Calculated properties

DFT (PBEsol) predicts that Ru$_2$YCaSi$_2$ (P4mm) (remark: without LO-TO splitting) has a maximum zone-center phonon frequency (no LO-TO splitting) of 361 cm^-1.